PET-OMat-S (machine-learned potential) predicts that Cr2HfVN4 [R3m] has a Hill shear modulus of 96.43 GPa, a Young's modulus (Voigt–Reuss–Hill average) of 249.6 GPa, an elastic stiffness coefficient c11 of 354.2 GPa, an elastic stiffness coefficient c12 of 141.2 GPa, an elastic stiffness coefficient c13 of 128.5 GPa and an elastic stiffness coefficient c33 of 317.0 GPa.
HSE12s gives GaHfTl2 [Fmmm] an average volume per atom of 21.6 Å³/atom.
LDA gives a neutral I vacancy (site 2 of 5) in Cs2Hg3I8 [Cm] (26-atom cell) a calculated widest gap in the density of states around EF of 0.911 eV and a calculated energy gap between occupied and unoccupied states of 0.000 eV.
HSE12s gives a neutral As-site vacancy (VAs) (site 2 of 2) in As3Ga4N [Amm2] (32-atom cell) a N(E) within ~0.4 eV of EF of 0.082 states/eV per atom.
PBEsol predicts that a Ni atom occupying a Ru lattice site (NiRu) in Pd2RuTa [P4/mmm] (1 in 8) has a N(E) within ~0.4 eV of EF of 0.579 states/eV per atom.
optB86b-vdW+U gives B2Co2Sm [I4/mmm] a N(E) within ~0.2 eV of EF of 0.608 states/eV per atom, a near-EF spin polarization of 43.95 % and a largest atomic spin magnetic moment of 5.572 μ_B.
r²SCAN+D3(BJ) predicts that a Sb atom occupying a Ge lattice site (SbGe) in BeGeHgSe4 [I-4] (1 in 5) has a cell spin magnetic moment of 0.926 μ_B and a largest atomic spin magnetic moment of 0.114 μ_B.
SCAN+rVV10 predicts that Pb substituting for Au in AuCoS2 [P2/c] (1 in 8) (remark: doubtful: it includes the strain energy of another functional's geometry) has a substitution energy of 0.35 eV.